Simulation summary

r²SCAN+rVV10 gives LiHg2InTe4 (I-4) an energy of formation of -0.45 eV per atom.
r²SCAN gives CsYIr4Ge2Si2 (P4/mmm, No. 123) an energy of formation of -0.78 eV per atom.
r²SCAN gives the (001) surface of AgHgCdTe3 (C2/m, No. 12) a work function of 6.19 eV.
r²SCAN gives RuCu (P4/nmm, No. 129) a calculated band gap of 0.00 eV.
RPBE gives the (10-10) surface of ScS (scandium monosulphide) (P63/mmc, No. 194) an adsorption energy of N by RPBE of -0.90 eV.
r²SCAN gives HfAsN (Cmcm, No. 63) an energy of formation of -1.22 eV per atom.
r²SCAN+U predicts that La2CrO6 (C2/c) has a net moment of 0.00 μB per atom.
r²SCAN predicts that Mg4MnTaN6 (Fdd2, No. 43) has a density of 5.81 g/cm³, an energy above competing phases of 89 meV/atom, a cohesive energy of 4.88 eV/atom and a states at Fermi level of 0.38 per eV per atom.
r²SCAN gives Cu3VO4 (copper(I) orthovanadate) (C2/c, No. 15) a volume of 11.4 Å³ per atom.
HSE06 gives Na3AlTe3 (P21/c, No. 14) a calculated band gap of 2.87 eV.
r²SCAN predicts that YCu2InO4 (P-3m1, No. 164) has a shear modulus of 36 GPa and a Young's modulus of 99 GPa.
r²SCAN gives Ba2AuN (R-3m) a volume of 28.2 Å³ per atom.
r²SCAN gives HgBeTe2 (I-42d, No. 122) a density of 6.85 g/cm³, an energy above competing phases of 19 meV/atom and a cohesive energy of 2.51 eV/atom.
HSE06 gives Ca4PbO5 (I4, No. 79) a net moment of 0.00 μB per atom.
HSE06 predicts that K3MoO4(OH) (Pnma, No. 62) has a calculated band gap of 5.19 eV.
r²SCAN+rVV10 gives W3Te2Se4 (P3m1, No. 156) a density of 9.25 g/cm³, an energy above competing phases of 44 meV/atom and a cohesive energy of 4.93 eV/atom.
r²SCAN predicts that MgSiP2 (magnesium silicon diphosphide) (Pna21, No. 33) has a bulk modulus of 78 GPa.
r²SCAN gives LiMgMnIn14As16 (C2, No. 5) a density of 5.31 g/cm³, an energy above competing phases of 40 meV/atom, a cohesive energy of 3.01 eV/atom and a states at Fermi level of 0.12 per eV per atom.
r²SCAN+rVV10 gives BaRuP2O7 (P21/c, No. 14) a density of 4.69 g/cm³, an energy above competing phases of 114 meV/atom and a cohesive energy of 5.60 eV/atom.
r²SCAN+U gives Tl2V2O7 (P21/c, No. 14) (element: O) an energy of a vacancy of O in a face of 2.63 eV.
r²SCAN gives the (001) surface of Ta8Mo4AsSe23 (Cm, No. 8) (slab: large) an adsorption energy of H by r2SCAN of -0.71 eV.
r²SCAN gives GaAl3B5 (P-6m2) a net moment of 0.00 μB per atom.
HSE06 with spin-orbit coupling gives YAuTe2 (Cm, No. 8) a calculated band gap of 0.46 eV.
r²SCAN predicts that marcasite sodium hyperoxide has a density of 2.31 g/cm³, an energy above competing phases of -30 meV/atom and a cohesive energy of 3.11 eV/atom. In the lab, it shows a density of 2.25 g/cm³ (marcasite type (III), below -77 C).